| Compound | Space group | Case | Method | Result |
|---|---|---|---|---|
| Hf₂Nb₂S₁₀Zr | P3m1, #156 | neutral vacant sulfur site (Va_S) (site 9 of 10), 45-atom cell | r2SCAN+D3(BJ) | electronic DOS in a window of about ±0.4 eV centered on the Fermi energy 0.285 states/eV per atom |
| Hg3Zn2SeTe4 | Imm2 | (010) surface, 6.6 Å film | HISS | E_vac − E_VBM 5.59 eV |
| AgGa₂Sc₂ | P4/mbm, #127 | - | PBEsol | electronic DOS in a window of about ±0.4 eV centered on the Fermi energy 0.633 states/eV per atom |
| Al₃As₈In₅ | R3m, #160 | nitrogen at the arsenic position (N_As) (site 3 of 8), 1 in 24 | HSE06 | theoretical largest energy gap near the Fermi level 0.511 eV; theoretical HOMO-LUMO energy gap ΔEHL 0.511 eV |